Computed values

Within rev-vdW-DF2, CH2NCH adspecies on the Si termination of TaSi2(10-12) (remark: this method missed its lab check; the surface itself rearranges) is found to have an energy of formation from CH4(g), NH3(g) and H2(g) of 1.90 eV.
Within RPBE//r²SCAN+rVV10, the reaction Si3H8(g) + H* → SiH3* + Si2H6(g) (exchange with a surface group; the two bonds swap partners) at a surface Ge atom on Ge(110) surface covered with adsorbed hydrogen (lateral cell area of 1.36 nm²) (remark: not checked against measurements; a lower path may exist) is found to have a ΔE‡ (from the adsorbed state) of 2.24 eV, a ΔETS with reactants at infinite separation as reference of 2.48 eV, a reverse reaction barrier relative to the adsorbed product state of 2.33 eV and a max(Ej − Ei) over all states i and later states j of the reaction path, including the desorbed state of 2.48 eV.
Au migration by the interstitial mechanism in beta-Si3N4 in P63/m (path: the lowest for long-range travel along one line, charge -1) was studied in r2SCAN meta-GGA (remark: not checked against measurements), where its migration energy equals 0.22 eV, its activation volume for migration (positive when the barrier increases with pressure) equals -0.3 Å³, its ∂Em/∂ε_biax in the (001) plane, tensile strain positive equals -9 meV/% and its strain derivative of the migration barrier for uniaxial stress along [100] (tensile strain positive) equals -3 meV/%.
Within ωB97M-V//r²SCAN+rVV10, the reaction Ti* + 4 F* + 2 Hacac(g) → Ti vacancy + TiF2(acac)2(g) + 2 HF(g) at a top Ti atom (originally bonded to 4 O and 2 F) on fluorinated anatase TiO2(101) with an F coverage of 10.3 nm⁻² (A = 1.16 nm² per surface cell) (remark: r2SCAN+rVV10 missed its lab check on which materials etch) is found to have an overall ΔE per removed atom of 3.42 eV.
Nb(CO)3* → Nb(CO)2* + CO* on Si-terminated NbSi2(10-12) was studied in r²SCAN+rVV10//rev-vdW-DF2 (remark: the same calculation in rev-vdW-DF2 missed its lab check), where its energy barrier for the surface reaction from the adsorbed initial state equals 0.31 eV.
The reaction H* + H* → H2(g) (recombinative desorption) at two neighbouring rebonded atoms at a step's foot (Si-H and Si-H) on stepped Si(001)-(2×1) with rebonded SB steps, Cl-terminated except at the reaction site (lateral cell area of 4.73 nm²) was studied in r²SCAN+rVV10, where its zero-point correction to the activation barrier equals -0.10 eV and its zero-point vibrational energy (ZPVE) correction to the reaction energy for forming the separated products equals -0.16 eV.
Within r2SCAN meta-GGA, an O atom (bonded to 2 In and 1 Ga; 3.49 Å from the defect) at an O vacancy holding one H (charge -1; as H on metal; the missing O was bonded to 2 In and 1 Ga; nearest metals In at 1.4 Å, In at 1.9 Å, Ga at 2.2 Å, In at 3.4 Å and In at 3.4 Å) in a-In-Ga-O (cation ratio In:Ga = 2:1) (remark: such values missed their lab check; a learned potential made the glass; metals trap two of the electrons, and in HSE06 such forms are almost never as stable as charge +1) is found to have a NQCC C_Q for ¹⁷O of 5.87 MHz and a quadrupole asymmetry parameter η of 0.31.
Within r2SCAN meta-GGA, F on O's site next to interstitial H in monoclinic HfO2 in P21/c (charge -2, on the O site with 4 Hf at 2.14 to 2.25 Å, atom: O with 4 Hf at 2.10 to 2.33 Å and 1 F at 2.47 Å, 2.2 Å from the defect) is found to have a ground-state Bader charge of O of -1.33 e and a change in O Bader charge relative to the perfect crystal of 0.02 e.
the bcc Mo(110) / 3.6 Cl atoms per nm² / bcc Mo(110) junction (listed from the bottom up, close-packed rows parallel) was studied in PBEsol + Landauer transport (remark: the same calculation in r2SCAN missed its lab check on sharp joins of pure metals; an idealized interface), where its specific resistance (resistance × area) equals 0.606 fΩ m², its 1 − T̄ (T̄ = mean electron transmission probability) equals 42.0 % and its Landauer G/A equals 0.6926 ×10¹⁵ S/m².
B2 ScZn in Pm-3m was studied in r²SCAN+rVV10//rev-vdW-DF2 (remark: not checked against measurements; counts from a magnetic state of an element, which rev-vdW-DF2 finds nonmagnetic), where its Gf at 200 °C (harmonic phonon calculation) equals -0.407 eV atom⁻¹, its Gf at 300 °C (harmonic phonon calculation) equals -0.404 eV atom⁻¹ and its Gf at 400 °C (harmonic phonon calculation) equals -0.401 eV atom⁻¹.
A Zn atom (bonded to 4 O at 2.01 to 2.18 Å) in a-In-Zn-O (cation ratio In:Zn = 1:3) (melt-quench model no. 3, without defects) was studied in r²SCAN with semicore states (remark: such values missed their lab check; a learned potential made the glass), where its ⁶⁷Zn quadrupolar coupling constant C_Q equals 52.2 MHz.
Within rev-vdW-DF2, breakdown of SiCl2CH3 already adsorbed on Ni/Si-terminated NiSi(111) into CH3* and SiCl2* is found to have a d(C–Si) at the transition state for the bond being cleaved of 2.15 Å, an imaginary frequency of the transition state (magnitude, rigid slab) of 156 cm^-1, a q_Bader(ads) at the TS of -0.23 e and a ZPE difference between transition state and initial state of -0.05 eV.
gaseous HfCpBr (name: bromo(cyclopentadienyl)hafnium) was studied in binary-encounter-Bethe (BEB) theory on Hartree-Fock orbitals with an ωB97M-V threshold (remark: not checked against measurements; Hartree-Fock's electronic state may differ from DFT's; a ground state's spin is unsure; spin-contaminated), where its 8 eV total electron ionisation (EI) cross-section equals 0.509 Å², its 10 eV total electron ionisation (EI) cross-section equals 1.37 Å², its 12 eV total electron ionisation (EI) cross-section equals 2.93 Å², its 15 eV total electron ionisation (EI) cross-section equals 5.65 Å², its 20 eV total electron ionisation (EI) cross-section equals 9.92 Å² and its 30 eV total electron ionisation (EI) cross-section equals 15.4 Å².
Ru(cyclo[C(CHCH3)CHCHCHCHCH])(chd) adsorbed on Ru(0001) (chd: 1,3-cyclohexadiene) was studied in rev-vdW-DF2, where its shortest adsorbate-surface Ru-Ru bond length equals 2.36 Å, its nearest surface Ru distance from adsorbate C equals 2.18 Å, its nearest surface Ru distance from adsorbate H equals 1.98 Å, its internal Ru-C bond length of the adsorbate equals 2.10 Å, its d_max(C-C) within the adsorbate equals 1.53 Å and its internal C-H bond length of the adsorbate equals 1.14 Å.
An In atom (bonded to 5 O and 1 H; to 6 O without the defect; 2.19 Å from the defect) at an O vacancy holding one H (charge +1; as H on metal; the missing O was bonded to 1 In and 2 Ga; nearest metals Ga at 1.8 Å, In at 2.2 Å, Ga at 2.9 Å, Ga at 3.4 Å and Ga at 3.6 Å) in a-InGaZnO (In:Ga:Zn = 2:3:1) was studied in r2SCAN meta-GGA (remark: not checked against measurements; a learned potential made the glass; includes a lasting rearrangement of the glass; without the cell's charged background, about 0.2 eV higher per unit of positive charge; with the core hole its sign may differ), where its initial-state In 1s core-level binding energy shift relative to the In average in the defect-free film equals -0.09 eV and its initial-state chemical shift of the In 1s XPS binding energy from the same atom's defect-free value equals 0.23 eV.
Within rev-vdW-DF2 + harmonic transition-state theory, outdiffusion of atomic carbon at the aluminum/scandium-terminated Al3Sc(111) surface (absorbed C (up to 2.15 Å deep) to adsorbed, each in its lowest-energy site, 1.1 atoms/nm²) (remark: not checked against measurements) is found to have a log₁₀[k(200 °C)/s⁻¹] of 0.4, a log₁₀[k(300 °C)/s⁻¹] of 2.7 and a log₁₀[k(400 °C)/s⁻¹] of 4.2.
the H_O defect in a W(110)/m-HfO2(010)/W(110) MIM structure with 5.6 additional O atoms per nm² (at interface 1, 1.8 Å away from the last atomic plane of the electrode, bonded to 2×Hf and 2×W, 9.4×10¹³ cm⁻²) was studied in LAK (remark: one site in one model; includes a wider rearrangement of the stack; another form of the defect shifts it differently; only its sign was checked against measurements), where its electron barrier shift (positive for an increase in effective work function) equals 0.30 eV.
OH⁻ attack on Si(OSiH3)2(SiH3)–H (molecular model of native silicon oxide) in water with rupture of the Si–H bond (3 additional explicit water molecules, 1 M etchant, associative mechanism) was studied in ωB97M-V/SMD//B3LYP-D4 (remark: this method missed its lab check), where its electronic energy change on forming the reactant complex from the isolated reactants equals -28.3 kJ/mol, its TS1 electronic energy relative to infinitely separated reactants (Si-O bond forming, H transferring) equals -29.2 kJ/mol, its electronic energy of the adduct intermediate relative to the separated reactants equals -85.4 kJ/mol, its electronic energy of the second transition state relative to the separated reactants (Si-H breaks and 2 H transfers) equals -35.7 kJ/mol and its electronic energy of the exit-channel complex relative to the separated-reactant asymptote equals -152.8 kJ/mol.
the AlCl dissociation step on Al-terminated RuAl(100) (AlCl(a) → Al(a) + Cl(a)) was studied in optB88-vdW//rev-vdW-DF2 (remark: this method puts whole depositions too far uphill), where its reaction energy relative to isolated adsorbed species, without coadsorbate interactions equals -0.11 eV.
Al4Ca in I4/mmm (Al-rich by 0.2 at.%) was studied in r²SCAN + dilute-defect thermodynamics (remark: this method missed its lab check on diffusion in compounds; a lower path may exist), where its c-axis effective activation energy for diffusion mediated by Ca interstitials at 300 °C, E_f + Em equals 6.05 eV.
Within HSE06 on r²SCAN geometries, a Ga atom (neighbours O at 1.87, 1.88 and 1.88 Å; nearest metal Ga at 3.12 Å; 1.55 Å from the defect) with the most spin in its sphere at an O vacancy (charge +1; the missing O was bonded to 3 Ga; nearest metals Ga at 1.5 Å, Ga at 2.4 Å, Ga at 2.7 Å, Ga at 2.8 Å and Ga at 3.1 Å) in a-In-Ga-O (cation ratio In:Ga = 1:5) (remark: not checked against measurements; a learned potential made the glass; it may ionize in a larger cell; this method's Ga and In couplings were 30 to 70% too small in two measured radicals; the isotropic part lacks core polarization; this form is never the stable one in HSE06) is found to have an isotropic ⁶⁹Ga hyperfine interaction A_iso of 3647 MHz, a principal ⁶⁹Ga hyperfine coupling constant of smallest magnitude of 3583 MHz, a ⁶⁹Ga hyperfine coupling Ayy (intermediate-magnitude principal value) of 3584 MHz and a ⁶⁹Ga hyperfine coupling Azz (largest-magnitude principal value) of 3775 MHz.
Within transition-state theory on optB88-vdW//r²SCAN+rVV10, WOCl4 adsorbed on clean (110) surface of tungsten (slab cell with a surface area of 1.13 nm²) (remark: not checked against measurements; the adsorbed molecule has a nearly broken bond) is found to have an Arrhenius activation energy for molecular desorption (250 °C) of 4.49 eV, a log10[k_des,mol (s⁻¹)] at 150 °C of -35.4, a log10[k_des,mol (s⁻¹)] at 250 °C of -25.1, a log10[k_des,mol (s⁻¹)] at 350 °C of -18.2 and a log10[k_des,mol (s⁻¹)] at 450 °C of -13.2.
The reaction butanal → C4H8O(CH3)* (in which the surface's Si-C bond parts, with what it took from the surface in brackets) on methyl-functionalized amorphous SiO2 (model of SiOCH) with 2.8 Si-CH3/nm² and 1.4 OH/nm² (slab cell with a surface area of 1.45 nm²) was studied in r²SCAN+rVV10 (remark: one patch of a glass that a learned potential made; the slab may have a lower form), where its length of the O-Si bond created by the reaction, measured in the product equals 1.59 Å and its length of the new C-C bond in the product equals 1.51 Å.
Within ωB97X-D3(BJ), gaseous GaH2(OiPr)⁺ (doublet, cation of: dihydrido(isopropoxo)gallium) is found to have a Hirshfeld partial charge on gallium of 0.65 e, a Hirshfeld charge per terminal H on the central Ga atom of -0.05 e, a q_Hirshfeld(OiPr) of 0.45 e, an unpaired spin population on gallium from Hirshfeld analysis of 0.01, a spin population (Hirshfeld) of each terminal hydrogen attached to the central gallium of 0.01 and an isopropoxide Hirshfeld spin population of 0.96.
a silicon dangling bond back-bonded to three silicon atoms near the interface of Al2O3 with Si(001) (0.9 Å into the Si from interface 1, the upper (001) face of Si against Al2O3, total charge 0, reaction: Si• + H2 → Si-H + H) was studied in RPBE (remark: one path at one site in one model; the bonds that change differ from those named; the released atom ends up bonded, not free; the same calculation in HSE06 missed its lab check), where its forward activation energy equals 0.92 eV, its Ea,rev equals 1.32 eV and its energy difference between final and initial states, E_f − Ei equals -0.40 eV.
Within scalar-relativistic r²SCAN, a pair of neutral Ga and Zr atoms in vacuum (interaction energy as a fraction of the bare internuclear repulsion, lowest state identified) (remark: not checked against measurements; r2SCAN's free Zr atom has a configuration that isn't the lowest in CCSD(T)) is found to have a screening function at an interatomic distance of 1 Å of 0.00783, a screening function at an interatomic distance of 1.1 Å of 0.00562, a screening function at an interatomic distance of 1.2 Å of 0.00401, a screening function at an interatomic distance of 1.3 Å of 0.00285, a screening function at an interatomic distance of 1.4 Å of 0.00202 and a screening function at an interatomic distance of 1.5 Å of 0.00142.
Within CCSD(T)//ωB97X-D3(BJ), cleavage of the Al(SH)–SH bond in gas-phase Al(SH)2 (remark: not checked against measurements) is found to have a bond strength (BDE, 0 K) of 2.24 eV.
Within PBE0-D3(BJ), the gas-phase reaction SiMe2(NMe2)2 → SiMe2(NMe2) + NMe2 is found to have a R(Si-N_LG) in the reactant, LG = leaving group of 1.725 Å, a summed Wiberg-Mayer bond order to the departing ligand of 0.84, a relaxed force constant (1/compliance constant) of the scissile bond of 393 N/m, a Q_Bader(L), L = leaving ligand, reactant geometry of -0.79 e and a non-ZPE-corrected dissociation energy to fragments in their unrelaxed geometries of 402 kJ/mol.
Within PBE0-D3(BJ)//ωB97X-D3(BJ), the gas-phase ion-pair formation e⁻ + nPrNH2 → NH2CH2CH2⁺ (rearranged) + CH3⁻ + e⁻ (parent molecule: propylamine) (remark: not checked against measurements) is found to have a thermochemical onset at 0 K of 9.04 eV.
the cleavage of the Si–F bond by water, assisted by HF, in the Si(SiH3)3–F cluster model of halogen-etched silicon in aqueous solution (3 additional explicit water molecules, 1 M etchant, associative mechanism) was studied in ωB97M-V/SMD//B3LYP-D4 (remark: this method missed its lab check; no saddle was found, so a constrained structure stands in for it), where its ΔG_TS1 relative to the sum of the isolated reactants (Si–O bond making, T = 25 °C) equals 58.5 kJ/mol.
An In atom (bonded to 6 O; 3.95 Å from the defect) at an O vacancy holding one H (charge -1; as H on metal; the missing O was bonded to 1 In and 2 Ga; nearest metals Ga at 1.8 Å, In at 2.0 Å, Ga at 2.7 Å, Ga at 3.0 Å and Ga at 3.5 Å) in a-In-Ga-O (cation ratio In:Ga = 3:1) was studied in HSE06 on r²SCAN geometries (remark: such values missed their lab check, which had only other elements; a learned potential made the glass; it may ionize in a larger cell; metals trap two of the electrons, and in HSE06 such forms are almost never as stable as charge +1), where its ¹¹⁵In nuclear quadrupole coupling constant (C_Q) equals -203 MHz.
Within transition-state theory on rev-vdW-DF2//r²SCAN+rVV10, the reaction [C6H13S]* + Ru(EtCp)2 → EtCp* + [C6H13S]Ru(EtCp) (Ru(EtCp)2 = bis(ethylcyclopentadienyl)ruthenium) at a full inhibitor layer of hexanethiol (bound by HexSH → C6H13S* + ½ H2; 6.1 per nm²), less one molecule per cell, on clean (111) surface of copper (1.48 nm² slab cell, gas phase at 10 Pa) (remark: not checked against measurements; a lower path may exist; an inhibitor lifts off the surface, over an unknown barrier; from a constrained structure, not a true saddle; the final products' energy is unknown; with estimated vibrations) is found to have a log10 of the net rate per site in s⁻¹ at 150 °C, ignoring competing reactions of -69.3, a log10 of the net rate per site in s⁻¹ at 250 °C, ignoring competing reactions of -56.2 and a log10 of the net rate per site in s⁻¹ at 350 °C, ignoring competing reactions of -47.2.